DFT results

crystal & system & method & remark & back-bond strength as mean ICOHP before modification, Si–Si bonds that stay intact at surface Si bonding to 3 added F [eV] & mean ICOHP of the intact Si–Si back bonds after modification, for surface Si bonded to 3 added F [eV] \\
\hline
restructured form of adsorbate-free C54-TiSi$_{2}$(001) after adsorbing 23.0 F per nm² & 1.57 nm² cell & r2SCAN+rVV10 & a rebuilt layer, which a real surface needn't reach; from a provisional projection; r2SCAN+rVV10's magnetism here may be an artefact & -5.46 & -6.46 \\